DFT results

LAK on r2SCAN geometries gives a Ga atom (bonded to 4 O; 2.76 Å from the defect) at an O vacancy (charge +2; the missing O was bonded to 1 In, 1 Ga and 2 Zn; nearest metals In at 2.3 Å, Zn at 2.4 Å, Zn at 2.5 Å, Ga at 2.8 Å and Zn at 3.4 Å) in amorphous InGaZnO4 of low density (5.24 g/cm³) (remark: such values missed their lab check; a learned potential made the glass) a nuclear quadrupole coupling constant C_Q of ⁷¹Ga of -26.8 MHz.